crystal  symmetry  case  method  result
ZnGa2S4  P-3m1  at 4 GPa  rev-vdW-DF2  mean electron mass 0.20 electron masses
SrY2S4  P2/m  -  r2SCAN  volume 27.2 Å³ per atom